First-principles data

According to r2SCAN+U, MgNiSiO4 olivine has a mean on site force constant (Mg) of 157 N/m, a mean on site force constant (Ni) of 213 N/m, a mean on site force constant (Si) of 733 N/m and a mean on site force constant (O) of 295 N/m.

At the r2SCAN+U level, CoMnP2O7 in P1, #1 shows a mean on site force constant (Co) of 160 N/m, a mean on site force constant (Mn) of 134 N/m, a mean on site force constant (P) of 998 N/m and a mean on site force constant (O) of 359 N/m.

At the r2SCAN meta-GGA level, MoB3 in R-3m, #166 shows a mean on site force constant (Mo) of 360 N/m and a mean on site force constant (B) of 300 N/m.

At the r2SCAN+rVV10 level, BaAg2SnSe4 in I222 shows a mean on site force constant (Ag) of 55 N/m, a mean on site force constant (Ba) of 52 N/m, a mean on site force constant (Sn) of 199 N/m and a mean on site force constant (Se) of 100 N/m.

At the r2SCAN+rVV10 level, ZrSnSe4 in Imm2 shows a mean on site force constant (Zr) of 171 N/m, a mean on site force constant (Sn) of 86 N/m and a mean on site force constant (Se) of 113 N/m.

At the r2SCAN meta-GGA level, Hf2ZrNi4Bi2Sb2 in I-42m shows a mean on site force constant (Hf) of 191 N/m, a mean on site force constant (Zr) of 182 N/m, a mean on site force constant (Ni) of 144 N/m, a mean on site force constant (Bi) of 156 N/m and a mean on site force constant (Sb) of 175 N/m.

At the r2SCAN+rVV10 level, CH10AlFN2O6P2 in Cmcm, #63 shows a mean on site force constant (F) of 140 N/m.

According to r2SCAN meta-GGA, BaHf(BO3)2 in R-3c, #167 has a mean on site force constant (Ba) of 81 N/m, a mean on site force constant (Hf) of 406 N/m, a mean on site force constant (B) of 626 N/m and a mean on site force constant (O) of 329 N/m.

At the r2SCAN+U level, CaLaNiFeO6 in Pc, #7 shows a mean on site force constant (Ca) of 100 N/m, a mean on site force constant (La) of 169 N/m, a mean on site force constant (Ni) of 260 N/m, a mean on site force constant (Fe) of 384 N/m and a mean on site force constant (O) of 147 N/m.

At the r2SCAN meta-GGA level, pyrochlore Cd2Ru2O7 shows a mean on site force constant (Cd) of 120 N/m, a mean on site force constant (Ru) of 486 N/m and a mean on site force constant (O) of 191 N/m.

According to r2SCAN meta-GGA, Ba4CuSb3O12 in Im-3m, #229 has a mean on site force constant (Ba) of 104 N/m, a mean on site force constant (Cu) of 53 N/m, a mean on site force constant (Sb) of 494 N/m and a mean on site force constant (O) of 146 N/m.

At the r2SCAN meta-GGA level, InAl11O17 in P63/mmc, #194 shows a mean on site force constant (In) of 26 N/m, a mean on site force constant (Al) of 380 N/m and a mean on site force constant (O) of 297 N/m.

At the r2SCAN meta-GGA level, CaCuO2 in P4/mmm, #123 shows a mean on site force constant (Ca) of 115 N/m, a mean on site force constant (Cu) of 240 N/m and a mean on site force constant (O) of 149 N/m.

According to r2SCAN meta-GGA, HoCo3B2 in P6/mmm, #191 has a mean on site force constant (Ho) of 151 N/m, a mean on site force constant (Co) of 225 N/m and a mean on site force constant (B) of 172 N/m.

At the r2SCAN meta-GGA level, Ca2Pd2Ag in Immm, #71 shows a mean on site force constant (Ca) of 60 N/m, a mean on site force constant (Pd) of 82 N/m and a mean on site force constant (Ag) of 84 N/m.

At the r2SCAN+rVV10 level, Ba4Gd2Cd3S10 in Cmc21 shows a mean on site force constant (Ba) of 75 N/m, a mean on site force constant (Gd) of 124 N/m, a mean on site force constant (Cd) of 94 N/m and a mean on site force constant (S) of 94 N/m.

At the r2SCAN meta-GGA level, CeRu4As12 in Im-3 shows a mean on site force constant (Ce) of 50 N/m, a mean on site force constant (Ru) of 272 N/m and a mean on site force constant (As) of 177 N/m.

At the r2SCAN+U level, Zn2CoWO6 in R3, #146 shows a mean on site force constant (Zn) of 159 N/m, a mean on site force constant (Co) of 162 N/m, a mean on site force constant (W) of 604 N/m and a mean on site force constant (O) of 221 N/m.

According to r2SCAN+rVV10, Na2Ag3Cl8 in C2/m, #12 has a mean on site force constant (Na) of 27 N/m, a mean on site force constant (Ag) of 118 N/m and a mean on site force constant (Cl) of 56 N/m.

At the r2SCAN+rVV10 level, Cs2Cu2TiSe4 in P42/mcm shows a mean on site force constant (Cs) of 33 N/m, a mean on site force constant (Cu) of 64 N/m, a mean on site force constant (Ti) of 265 N/m and a mean on site force constant (Se) of 120 N/m.

According to r2SCAN meta-GGA, paralstonite BaCa(CO3)2 has a mean on site force constant (Ba) of 110 N/m, a mean on site force constant (Ca) of 106 N/m, a mean on site force constant (C) of 892 N/m and a mean on site force constant (O) of 377 N/m.

At the r2SCAN+rVV10 level, NaSrAs in P-62m, #189 shows a mean on site force constant (Na) of 44 N/m, a mean on site force constant (Sr) of 62 N/m and a mean on site force constant (As) of 71 N/m.

According to r2SCAN meta-GGA, pyrochlore Tm2Sn2O7 has a mean on site force constant (Tm) of 175 N/m, a mean on site force constant (Sn) of 473 N/m and a mean on site force constant (O) of 218 N/m.

According to r2SCAN meta-GGA, NiAs-type CoSb in P63/mmc, #194 has a mean on site force constant (Co) of 136 N/m and a mean on site force constant (Sb) of 145 N/m.

At the r2SCAN+rVV10 level, In4S3 in Pnnm, #58 shows a mean on site force constant (In) of 96 N/m and a mean on site force constant (S) of 95 N/m.

According to r2SCAN meta-GGA, MoSi2-type Ti2Pd in I4/mmm, #139 has a mean on site force constant (Ti) of 155 N/m and a mean on site force constant (Pd) of 77 N/m.

At the r2SCAN meta-GGA level, K3Ta3Si2O13 in P-62m, #189 shows a mean on site force constant (K) of 42 N/m, a mean on site force constant (Ta) of 498 N/m, a mean on site force constant (Si) of 760 N/m and a mean on site force constant (O) of 275 N/m.

At the r2SCAN+U level, Sr4MnTiO8 in Cmmm shows a mean on site force constant (Sr) of 126 N/m, a mean on site force constant (Mn) of 441 N/m, a mean on site force constant (Ti) of 335 N/m and a mean on site force constant (O) of 170 N/m.

According to r2SCAN+rVV10, AcHICl in R3m, #160 has a mean on site force constant (Ac) of 145 N/m, a mean on site force constant (H) of 50 N/m, a mean on site force constant (I) of 56 N/m and a mean on site force constant (Cl) of 58 N/m.

According to r2SCAN meta-GGA, PdGaCrO6 in P42nm, #102 has a mean on site force constant (Pd) of 590 N/m, a mean on site force constant (Ga) of 249 N/m, a mean on site force constant (Cr) of 347 N/m and a mean on site force constant (O) of 245 N/m.

According to r2SCAN+rVV10, NaGaBr4 in Pnma, #62 has a mean on site force constant (Na) of 23 N/m, a mean on site force constant (Ga) of 200 N/m and a mean on site force constant (Br) of 74 N/m.

At the r2SCAN meta-GGA level, Zr2Ru3Sb2 in R3m, #160 shows a mean on site force constant (Zr) of 196 N/m, a mean on site force constant (Ru) of 193 N/m and a mean on site force constant (Sb) of 184 N/m.